Simulation summary

| Formula | Space group | Functional | Result |
|---|---|---|---|
| hexagonal Na4CTe6O | P-62m, no. 189 | DFT (PBE) | formation energy -0.20 eV per atom |
| MgTaO3 | Pm-3m | CHGNet 0.3.0 (machine-learned potential) | shear modulus (VRH average) 48.14 GPa; E_VRH 132.9 GPa; elastic stiffness constant C11 342.1 GPa; elastic stiffness constant C12 105.1 GPa; elastic stiffness constant C44 23.60 GPa; polycrystalline Poisson's ratio ν (Hill average) 0.380 |